DFT (r2SCAN) gives RbKAgO(NO3) in P-1 a ΔE_f of -0.94 eV/atom. r2SCAN+rVV10 gives RuTa2O7 (ruthenium tantalum oxide) in P1 a ΔE_f of -2.48 eV/atom. r2SCAN+U gives Fe11O16 (iron oxide) in Cmc21 a ΔE_f of -1.66 eV/atom. r2SCAN+rVV10 predicts that NPTe in P-62m has a ΔE_f of 0.04 eV/atom. r2SCAN+rVV10 gives Pb2TiO6 in C2/c a ΔE_f of -1.76 eV/atom. DFT (PBEsol) predicts that LaCo9Si4 (lanthanum cobalt silicide) in I4/mcm has a ΔE_f of -0.54 eV/atom. r2SCAN+U gives AuCrF3 in P4mm a ΔE_f of -2.36 eV/atom. DFT (r2SCAN) gives RuB3 in P-3 (no spin) a ΔE_f of -0.12 eV/atom. DFT (r2SCAN) gives Mn2IrPd in I4/mmm a ΔE_f of -0.33 eV/atom. DFT (r2SCAN) gives Sr3Tm2Si5 (strontium thulium silicide) in P21/m a ΔE_f of -0.65 eV/atom. r2SCAN+rVV10 gives the Ca-Au-Bi compound CaAuBi in P63/mmc a ΔE_f of -0.70 eV/atom. DFT (r2SCAN) gives the La-Fe-Ir compound La2Fe5Ir12 in R-3m a ΔE_f of -0.27 eV/atom.